formula  case  theory  remark  result
gas-phase insertion reaction of SiCl2 with IrCl3 giving Ir(SiCl3)Cl2  -  ωB97M-V//ωB97X-D3(BJ)  this method missed its lab check on transition metals' reaction enthalpies; strong spin-orbit coupling is left out  enthalpy of reaction at 298 K -314.1 kJ/mol; Gibbs free energy of reaction at 100 °C and 1 bar -245.5 kJ/mol; Gibbs free energy of reaction at 200 °C and 1 bar -226.4 kJ/mol; Gibbs free energy of reaction at 300 °C and 1 bar -207.4 kJ/mol; Gibbs free energy of reaction at 400 °C and 1 bar -188.4 kJ/mol
gas-phase abstraction from Al(C2H5)3 by CF3 to form Al(C2H4)(C2H5)2 and CHF3  -  r2SCAN-D4//ωB97X-D3(BJ)  -  enthalpy of reaction at 298 K -80.6 kJ/mol
bimolecular gas-phase exchange MoO2F2 + SiH(CH3)3 → MoH(O)2F + SiF(CH3)3  -  ωB97M-V//ωB97X-D3(BJ)  not checked against measurements  enthalpy of reaction at 298 K -34.6 kJ/mol; Gibbs free energy of reaction at 100 °C and 1 bar -37.5 kJ/mol; Gibbs free energy of reaction at 200 °C and 1 bar -38.3 kJ/mol; Gibbs free energy of reaction at 300 °C and 1 bar -39.1 kJ/mol; Gibbs free energy of reaction at 400 °C and 1 bar -39.9 kJ/mol
gas-phase protolysis TaH2Cp2F + HF → TaHCp2F2 + H2  -  PBE0-D3(BJ)//ωB97X-D3(BJ)  the same calculation in ωB97M-V missed its lab check on transition metals' reaction enthalpies  enthalpy of reaction at 298 K -81.8 kJ/mol
the gas-phase protolysis SiHCl3 + CH3SH → SiHCl2SCH3 + HCl  -  PW6B95-D3(BJ)//ωB97X-D3(BJ)  -  enthalpy of reaction at 298 K 27.9 kJ/mol
bimolecular gas-phase exchange Ti(CH3)2Cl2 + Al(CH3)3 → Ti(CH3)3Cl + Al(CH3)2Cl  -  PW6B95-D3(BJ)//ωB97X-D3(BJ)  not checked against measurements  enthalpy of reaction at 298 K 20.6 kJ/mol
the gas-phase protolysis RhF6 + H2O2 → Rh(OOH)F5 + HF  -  PBE0-D3(BJ)//ωB97X-D3(BJ)  the same calculation in ωB97M-V missed its lab check on transition metals' reaction enthalpies; spin-contaminated; a ground state's spin is unsure; a species has a lower, rearranged form  enthalpy of reaction at 298 K -147.5 kJ/mol
reaction of Nb(CH3O)Cl4 with CH3OH to form Nb(CH3O)2Cl3 and HCl in the gas phase  -  r2SCAN-D4//ωB97X-D3(BJ)  the same calculation in ωB97M-V missed its lab check on transition metals' reaction enthalpies  enthalpy of reaction at 298 K -29.3 kJ/mol
reaction of RhClI2 with HI to form RhI3 and HCl in the gas phase  -  PW6B95-D3(BJ)//ωB97X-D3(BJ)  the same calculation in ωB97M-V missed its lab check on transition metals' reaction enthalpies; a ground state's spin is unsure  enthalpy of reaction at 298 K -56.0 kJ/mol
the gas-phase oxygen transfer Ru(CH2CHCHCH2)(CO)2 + N2O → RuO(CH2CHCHCH2)(CO)2 + N2  -  ωB97M-V//ωB97X-D3(BJ)  this method missed its lab check on transition metals' reaction enthalpies  enthalpy of reaction at 298 K -97.8 kJ/mol; Gibbs free energy of reaction at 100 °C and 1 bar -103.7 kJ/mol; Gibbs free energy of reaction at 200 °C and 1 bar -105.1 kJ/mol; Gibbs free energy of reaction at 300 °C and 1 bar -106.6 kJ/mol; Gibbs free energy of reaction at 400 °C and 1 bar -108.0 kJ/mol
V(N(CH3)2)4(g) + CH3(g) → V(CH3NCH2)(N(CH3)2)3(g) + CH4(g)  -  PBE0-D3(BJ)//ωB97X-D3(BJ)  the same calculation in ωB97M-V missed its lab check on transition metals' reaction enthalpies; a ground state's spin is unsure  enthalpy of reaction at 298 K -87.7 kJ/mol
bimolecular gas-phase exchange WH3F3 + SiH4 → WH4F2 + SiH3F  -  PBE0-D3(BJ)//ωB97X-D3(BJ)  not checked against measurements  enthalpy of reaction at 298 K -3.1 kJ/mol
gas-phase silylation reaction SiBr4 + SiH2Cl2 → SiHCl2SiBr3 + HBr  -  CCSD(T)//ωB97X-D3(BJ)  not checked against measurements  enthalpy of reaction at 298 K 77.1 kJ/mol
formation of V(N(CH3)2)Cl3 and Al(N(CH3)2)2Cl from VCl4 and Al(N(CH3)2)3 via gas-phase ligand exchange  -  ωB97M-V//ωB97X-D3(BJ)  not checked against measurements  enthalpy of reaction at 298 K -99.2 kJ/mol; Gibbs free energy of reaction at 100 °C and 1 bar -112.8 kJ/mol; Gibbs free energy of reaction at 200 °C and 1 bar -116.3 kJ/mol; Gibbs free energy of reaction at 300 °C and 1 bar -119.9 kJ/mol; Gibbs free energy of reaction at 400 °C and 1 bar -123.4 kJ/mol
reaction of W(CH3)5(OH) with H2O to form W(CH3)4(OH)2 and CH4 in the gas phase  -  PW6B95-D3(BJ)//ωB97X-D3(BJ)  the same calculation in ωB97M-V missed its lab check on transition metals' reaction enthalpies  enthalpy of reaction at 298 K -128.7 kJ/mol
bimolecular gas-phase exchange SiF4 + TiCl4 → SiClF3 + TiCl3F  -  CCSD(T)//ωB97X-D3(BJ)  not checked against measurements  enthalpy of reaction at 298 K 44.5 kJ/mol
bimolecular oxidative-addition reaction between IrCl(CO)3(g) and CH3OH(g) producing IrH(CH3O)Cl(CO)3(g)  -  CCSD(T)//ωB97X-D3(BJ)  the same calculation in ωB97M-V missed its lab check on transition metals' reaction enthalpies  enthalpy of reaction at 298 K 48.3 kJ/mol
reaction of Ga(C2H5)3 with PH3 to form Ga(C2H5)2(PH2) and C2H6 in the gas phase  -  PW6B95-D3(BJ)//ωB97X-D3(BJ)  -  enthalpy of reaction at 298 K -74.9 kJ/mol
reaction of TaH3Cl2 with H2 to form TaH4Cl and HCl in the gas phase  -  CCSD(T)//ωB97X-D3(BJ)  the same calculation in ωB97M-V missed its lab check on transition metals' reaction enthalpies  enthalpy of reaction at 298 K 204.3 kJ/mol
reaction of HfCl2F2 with HF to form HfClF3 and HCl in the gas phase  -  PW6B95-D3(BJ)//ωB97X-D3(BJ)  the same calculation in ωB97M-V missed its lab check on transition metals' reaction enthalpies  enthalpy of reaction at 298 K -21.2 kJ/mol
gas-phase insertion reaction of GeH2 with WCl5 giving W(GeH2Cl)Cl4  -  PBE0-D3(BJ)//ωB97X-D3(BJ)  the same calculation in ωB97M-V missed its lab check on transition metals' reaction enthalpies; strong spin-orbit coupling is left out; the bond is only partly broken in the product  enthalpy of reaction at 298 K -195.5 kJ/mol
reaction of NbCl5 with CH3CH2OH to form Nb(CH3CH2O)Cl4 and HCl in the gas phase  -  PBE0-D3(BJ)//ωB97X-D3(BJ)  the same calculation in ωB97M-V missed its lab check on transition metals' reaction enthalpies  enthalpy of reaction at 298 K -37.6 kJ/mol
gas-phase silylation Cu(dmap)2 + Si2H6 → Cu(SiH3)(dmap) + SiH3OCH(CH2N(CH3)2)(CH3)  dmap: 1-dimethylamino-2-propoxide  ωB97M-V//ωB97X-D3(BJ)  not checked against measurements  enthalpy of reaction at 298 K 17.8 kJ/mol; Gibbs free energy of reaction at 100 °C and 1 bar 0.7 kJ/mol; Gibbs free energy of reaction at 200 °C and 1 bar -3.8 kJ/mol; Gibbs free energy of reaction at 300 °C and 1 bar -8.2 kJ/mol; Gibbs free energy of reaction at 400 °C and 1 bar -12.5 kJ/mol
gas-phase reaction Zn(C2H5)2 → Zn(C2H5) + C2H5  -  ωB97M-V//PBE0-D3(BJ)  not checked against measurements  reaction enthalpy at 298 K 275.3 kJ/mol